Calculated properties

| compound | system | functional | remark | QCC C_Q for In-115 [MHz] |
|---|---|---|---|---|
| amorphous InGaZnO4 | In atom (bonded to 5 O; 3.82 Å from the defect) at an O vacancy holding one H (charge +1; as H on metal; the missing O was bonded to 1 In and 2 Zn; nearest metals Zn at 2.0 Å, In at 2.1 Å, Zn at 2.3 Å, Ga at 2.8 Å and Ga at 3.0 Å) | LAK on r2SCAN geometries | such values missed their lab check, which had only other elements; a learned potential made the glass | 216 |